Computed values

- AlCl adsorbed on silanol-terminated α-cristobalite SiO$_{2}$(101), 4.9 single (non-geminal) silanols per nm², molecularly adsorbed at 0.61 per nm²: HSE06-D3//r2SCAN+rVV10 (remark: the same calculation in r2SCAN+rVV10 missed its lab check; at best metastable, as a reacted form is lower in r2SCAN+rVV10) adsorption energy (negative if bound) -0.80 eV
- amorphous InGaZnO4, O atom (bonded to 2 In and 2 Zn at 1.99 to 2.14 Å), defect-free, quenched sample 7: r²SCAN (remark: such values missed their lab check; a learned potential made the glass) NQCC C_Q for ¹⁷O -2.73 MHz, electric field gradient asymmetry parameter 0.30